Simulation summary

* Ga vacancy near the interface of Al2O3 on GaN(0001), interface 2: N-polar GaN(000-1) against Al2O3, site 1.6 Å into GaN with 4 N neighbours: HSE06 hybrid DFT (remark: one site in one model; the defect moves or rebonds away from this site; this method missed its lab check) transition level above valence band of amorphous Al2O3 (+2/-1) 2.92 eV, transition level below conduction band of amorphous Al2O3 (+2/-1) 2.52 eV
* amorphous 1:1:4 indium-gallium-zinc oxide, Zn atom (with a share of the trapped electrons; neighbours O at 1.97, 2.05 and 2.07 Å; nearest metal Zn at 2.50 Å; 1.58 Å from the defect) at an O vacancy holding one H (charge -1; as H on metal; the missing O was bonded to 4 Zn; nearest metals Zn at 1.1 Å, Zn at 1.6 Å, Zn at 2.2 Å, Zn at 3.2 Å and Zn at 3.3 Å): HSE06 on r2SCAN geometries (remark: such values missed their lab check; a learned potential made the glass; metals trap two of the electrons, and in HSE06 such forms are almost never as stable as charge +1; includes a lasting rearrangement of the glass) quadrupole coupling C_Q of ⁶⁷Zn -12.7 MHz, field-gradient asymmetry η 0.05
* Σ35 (513)[11-2] symmetric tilt grain boundary in rock-salt TiC: r2SCAN meta-GGA (remark: not checked against measurements) grain boundary energy 2.348 J/m², excess volume per area 0.24 Å
* lanthanum- and gallium-doped Pca2_1 ZrO2 with the two dopants on 3.12% and 3.12% of the cation sites respectively and 1.56% of the O sites vacant for charge compensation, zero stress, single Zr30LaGaO63 SQS, single domain, axis 1 ∥ long axis, axis 3 ∥ P (fluorite reference): DFT-LDA (remark: not checked against measurements) piezoelectric constant e33 -2.03 C/m², piezoelectric constant e31 -1.18 C/m², piezoelectric constant e32 -1.90 C/m², piezoelectric constant e15 -0.13 C/m², piezoelectric constant e24 0.60 C/m²
* gaseous SnCl2(NH2)⁺, singlet, cation of: amidodichlorotin: ωB97X-D3(BJ) zero-point energy 0.764 eV, lowest harmonic wavenumber 89 cm-1, highest harmonic wavenumber 3700 cm-1
* perovskite SrTiO3 with 1 Ti replaced by Zr in a supercell of 4 formula units, (001) film coherently strained to SrVO3, space group P4, pseudocubic axes a ≤ b, single domain, 0 K, constant strain: DFT-LDA (remark: the same calculation in r2SCAN+rVV10 missed its lab check; for one orientation of the dopants; the cell is polar, so this may be a frozen ferroelectric's response; omits the quantum motion that keeps real SrTiO3 non-polar) permittivity between fields of ±1 MV/cm (normal to the film) 39.9, polarization induced by 1 MV/cm (normal to the film, in the stiffer sense) 3.28 μC/cm², energy density stored at 1 MV/cm (normal to the film, in the stiffer sense) 1.61 J/cm³
* tetragonal intermetallic Al3Ti (space group I4/mmm, tetragonal), native aluminum interstitial, two Al atoms sharing one Al site, pair axis roughly ∥ ⟨001⟩, TiAl3 prototype (tI8): RPBE + dilute-defect thermodynamics (remark: not checked against measurements) effective (Arrhenius) formation energy at 300 °C (stoichiometric crystal) 2.13 eV, effective (Arrhenius) formation energy at 300 °C (0.2 at.% excess Al) 1.82 eV, effective (Arrhenius) formation energy at 300 °C (0.2 at.% excess Ti) 2.43 eV
* clean TiN(100), reaction HfCl4 → HfCl3* + Cl* at a full inhibitor layer of butanal (bound by butanal → C4H7O* + ½ H2; 5.6 per nm²), less one molecule per cell,, 1.78 nm² supercell: r2SCAN+rVV10 (remark: not checked against measurements; other bonds change too) reaction energy (from the separated reactants to the adsorbed products) -1.92 eV
* pair of neutral Si and Sn atoms in vacuum, lowest electronic state found, head-on collision, vs. center-of-mass energy: scalar-relativistic Hartree-Fock (remark: not checked against measurements) distance of closest approach (at 1 eV) 2.000 Å, distance of closest approach (at 3 eV) 1.868 Å, distance of closest approach (at 10 eV) 1.616 Å, distance of closest approach (at 30 eV) 1.332 Å, distance of closest approach (at 100 eV) 1.029 Å, distance of closest approach (at 300 eV) 0.794 Å
* clean iridium (111) surface, reaction Ru(tmm)(CO)3 → Ru(tmm)(CO)2* + CO* (Ru(tmm)(CO)3 = tricarbonyl(trimethylenemethane)ruthenium), 1.02 nm² supercell: rev-vdW-DF2//r2SCAN+rVV10 (remark: not checked against measurements) reaction energy (from the separated reactants to the adsorbed products, with the surface annealed) -3.61 eV
* CHC on Rh(111) with 4.0 preadsorbed CO per nm², surface cell area 1.01 nm²: rev-vdW-DF2 net Bader charge on the adsorbate -0.45 e, work function change on adsorption -0.26 eV, highest harmonic wavenumber of the adsorbate 3068 cm-1
* tetragonal titanium tantalum nitride (TiTaN2) (space group I41/amd, tetragonal), lithium interstitial defect, alloy with an ordered atomic arrangement: optB86b-vdW on r2SCAN geometries (remark: not checked against measurements) solution energy (against bulk Li) 3.86 eV